Computed values

PBEsol on r²SCAN+rVV10 geometries predicts that a freestanding (001)-oriented HfO$_2$ thin film 6 cation layers thick, cut from the ferroelectric orthorhombic Pca2_1 phase (polar axis along c, 1×2 supercell (52 Å²) with 2 OH⁻ adsorbed on the positive surface and 2 H⁺ on the negative, 1 Zr substituting for Hf in the positive surface's outermost cation layer) (remark: the same calculation in r2SCAN+rVV10 missed its lab check) has a segregation energy from the film's middle (negative if favorable) of -0.077 eV per Zr.